Si0.5Ge0.5(100), with OH on each dimer's Si and H on its Ge, on alternate sides of the row, surface Ge atom (bonded to 2 Si and Ge, and to O of the adsorbate; 3.0 Å below the adsorbate-free surface's top heavy atom) beside reacted MoO2Cl2 (split into Cl2MoO (on Ge and H) and O (on Ge and Si)), coverage 0.82 per nm² / PBEsol ΔSCF on r2SCAN+rVV10 geometries (remark: its lab check passed, but had no case like this; one random arrangement of the alloy; a 3p hole stands in for the 3d one; other products may be lower) / Ge 3d5/2 core ionization energy (relative to the vacuum level of the surface with no adsorbate, calibrated using one experimental peak) 34.05 eV / ΔBE(Ge 3d5/2) vs. the substrate peak 0.68 eV
unpassivated germanium (100) in the p(2×2) tilted-dimer structure, surface Ge atom (bonded to 3 Ge, and to Al of the adsorbate; 0.3 Å below the adsorbate-free surface's top heavy atom) beside reacted AlMe3 (split into C2H6Al (on Ge) and CH3 (on Ge)), θ = 0.78 nm⁻² / PBEsol ΔSCF on r2SCAN+rVV10 geometries (remark: its lab check passed, but had no case like this; a 3p hole stands in for the 3d one; other products may be lower) / Ge 3d5/2 core ionization energy (relative to the vacuum level of the surface with no adsorbate, calibrated using one experimental peak) 33.64 eV / ΔBE(Ge 3d5/2) vs. the substrate peak -0.19 eV